Computed values

Formula	Space group	Case	Functional	Result
Ti2Mo2CN	I-4m2	+2.4% biaxial strain in the (100) plane	PET-OMAD-S (machine-learned potential)	E(ε) − E(0) 15.14 meV per atom; mean in-plane stress σ∥ (positive = tensile) 8.148 GPa
HfZr2SiO8	I-4	-	DFT-PBE	theoretical direct gap Eg,dir 4.280 eV
In5GaN6	P31m, #157	+1% uniaxial strain along [1-100]	PET-OMAD-S (machine-learned potential)	mean atomic volume 15 Å^3/atom
Hf2ZrTiO8	Cmm2	-1% uniaxial strain along [100]	DFT-PBE	mean atomic volume 12 Å^3/atom